DFT results

crystal, space group, method, result
Y2RhAl3, R-3m, DFT (r2SCAN), field gradient Vzz (Y) 3.63 ×10²¹ V/m²; field gradient's asymmetry (Y) 0.00; field gradient Vzz (Rh) 2.47 ×10²¹ V/m²; field gradient's asymmetry (Rh) 0.00; field gradient Vzz (Al) -1.28 ×10²¹ V/m²; field gradient's asymmetry (Al) 0.90
PbAlPuO6, P-31c, hybrid DFT (HSE06), calculated band gap 2.16 eV
Cu5Zn4In, P4/mmm, DFT (r2SCAN), volume 13.3 Å³ per atom
tetragonal MgPt15Zn4, P4/mmm, DFT (r2SCAN), mean interband ε2 from 800 to 2500 nm 36
orthorhombic Ba(NO3)Cl, Pnma, DFT (r2SCAN), mean Bader charge (Ba) 1.68 e; mean Bader charge (N) 0.89 e; mean Bader charge (Cl) -0.78 e; mean Bader charge (O) -0.60 e
rhombohedral Ta2CSe2, R-3m, r²SCAN+rVV10, field gradient Vzz (Se) -5.64 ×10²¹ V/m²; field gradient's asymmetry (Se) 0.00
BaRuIrSi2, I-4m2, DFT (r2SCAN), resistivity times mean free path along worst axis 29.5 ×10⁻¹⁶ Ω m²
monoclinic Cs2Ba2NpO6, C2/m, r²SCAN+U, mean Bader charge (Cs) 0.83 e; mean Bader charge (Ba) 1.55 e; mean Bader charge (Np) 2.74 e; mean Bader charge (O) -1.25 e